crystal & space group & method & calculated energy gap [eV] \\
\hline
CaInZnSi$_{2}$ & I$\bar{4}$m2 & HSE06 & 0.00 \\